Calculated properties

α-cristobalite SiO2(101) with 4.9 single silanols per nm², O atom (in Cl3H3HfO4Ta; bonded to H and Ta; donating an H bond to O) of the adsorbed product of the step Ta-O-H* + HfCl4 → Ta-O-HfCl3* + HCl (earlier: TaCl5 binds at O-H and loses Cl as HCl, then H2O replaces the grafted group's Cl with OH, releasing HCl (four times)), coverage 0.61 per nm² / r2SCAN on r2SCAN+rVV10 geometries (remark: the product may have lower forms) / Bader charge of O (ground state) -1.29 e / Bader charge of O (with the core hole, counting its charge) -0.80 e / adsorbate's gain of Bader electrons with the core hole (which overstates the charge transfer) 0.15